Simulation summary

Q: What does r2SCAN+rVV10 shifted to the HSE06 gap give for C16H12CuN8 [C2/c]?
A: The refractive index at 589 nm (at 24° from c) is 1.65, the refractive index at 589 nm (along b) is 1.67 and the refractive index at 589 nm (at 15° from a) is 1.87.